DFT results

## aqueous cleavage of the Si-Si bond of Si(BH3⁻)(SiH3)(OH)-SiH3 (a cluster model of silicon with boron) by HF2⁻, microsolvated by 3 additional H2O, c(etchant) = 1 mol/L, direct path without an adduct
PBE0-D3(BJ)/SMD//B3LYP-D4 results
remark: this method missed its lab check; continuum solvation is poor at so high a charge
Gibbs free energy of the reactant complex relative to the separated reactants at 25 °C: 21.8 kJ/mol
G_rel of the first TS (Si-F forming, Si-Si breaking) at 25 °C, referenced to the free reactants: 95.2 kJ/mol
Gibbs free energy of the intermediate (bond cleaved, new group on the central atom) relative to the separated reactants at 25 °C: 65.5 kJ/mol
free energy of the second transition state (3 hydrogen transfers) with respect to the isolated reactants at 25 °C: 65.4 kJ/mol
relative free energy of the product complex (PC) at 25 °C, with the sum of the isolated reactants set to zero: -49.5 kJ/mol

## gas-phase reaction BiEt → Bi + Et
a collision-limit estimate on ωB97M-V//PBE0-D3(BJ) results
remark: not checked against measurements
log10 of the upper limit to the high-pressure-limit rate constant (s⁻¹) at 200 °C: -0.2
log10 of the upper limit to the high-pressure-limit rate constant (s⁻¹) at 300 °C: 2.7
log10 of the upper limit to the high-pressure-limit rate constant (s⁻¹) at 400 °C: 4.7

## MgF2 (magnesium difluoride) in P42/mnm, No. 136, cleavage fracture on (001) planes, rutile phase
r²SCAN results
remark: this method missed its lab check; leaves out plastic flow and lattice trapping
ideally brittle (Griffith) mode I toughness, minimised over crack front orientation: 0.63 MPa m^0.5
highest mode-I Griffith critical stress intensity KG among all crack-front directions: 0.65 MPa m^0.5

## gaseous Sn(CH2tBu)Cl3, name: trichloro(neopentyl)tin
binary-encounter-Bethe (BEB) theory on Hartree-Fock orbitals with an ωB97M-V threshold results
remark: not checked against measurements
ionization rate constant Kiz for Maxwellian electrons at Te = 2 eV: 3.1e-16 m³/s
ionization rate constant Kiz for Maxwellian electrons at Te = 3 eV: 3.3e-15 m³/s
ionization rate constant Kiz for Maxwellian electrons at Te = 5 eV: 2.7e-14 m³/s
ionization rate constant Kiz for Maxwellian electrons at Te = 10 eV: 1.6e-13 m³/s

## amorphous In-Ga-Zn oxide (In:Ga:Zn = 1:3:2), O atom (bonded to 2 Ga and 2 Zn; 3.81 Å from the defect) at an O vacancy (charge 0; the missing O was bonded to 2 In, 1 Ga and 1 Zn; nearest metals In at 1.8 Å, In at 1.9 Å, Ga at 2.2 Å, Zn at 2.5 Å and Ga at 3.6 Å)
LAK on r2SCAN geometries results
remark: such values missed their lab check; a learned potential made the glass
C_Q(¹⁷O): -2.68 MHz

## V on W (substitutional) in a freestanding 2H-WS2 monolayer
r2SCAN+rVV10 results
remark: depends on the cell's size; the carrier is lower when delocalised; such values missed their lab check
ε(+1/0) − Ev: -0.31 eV
donor ionization energy (+1/0): 2.28 eV
Fermi-level position of the +1/0 charge-state transition, with the vacuum level as zero: -6.26 eV

## bare wz-ZnO(10-10), etch step *OH + *OH → *O + H2O(g) (H2O forming from OH and a neighbouring OH; once the site has reacted with 2 HCl), 1.34 nm² surface cell
ωB97M-V//r2SCAN+rVV10 results
remark: not checked against measurements; a better way to the gas may need less; the initial surface may have a lower form
overall barrier including desorption (largest rise from any state to a later one): 2.35 eV

## bixbyite In2O3 in Ia-3, Si on In's site next to interstitial H, charge +2, C1 symmetry, local vibrational mode: the 3rd highest of 7, a bend or wag of H across its bond to O
r²SCAN results
H→D isotope shift of the defect's harmonic vibrational frequency: -250.9 cm⁻¹
harmonic H/D frequency ratio with the defect's H replaced by D: 1.365
harmonic wavenumber shift Δν for ¹⁸O-for-¹⁶O substitution at one oxygen atom 0.98 Å from the defect's hydrogen: -2.2 cm⁻¹